First-principles data

| Formula | Symmetry | Theory | Result |
|---|---|---|---|
| rhombohedral SrTlSBr | R3m | r²SCAN+rVV10 | calculated energy gap 2.96 eV |
| tetragonal In4Zr3Sc | P4/mmm | r2SCAN meta-GGA | absorptive part of the interband relative permittivity at 0.5 eV 35; absorptive part of the interband relative permittivity at 0.75 eV 24; absorptive part of the interband relative permittivity at 1 eV 16; absorptive part of the interband relative permittivity at 1.25 eV 17; absorptive part of the interband relative permittivity at 1.5 eV 19; absorptive part of the interband relative permittivity at 2 eV 16 |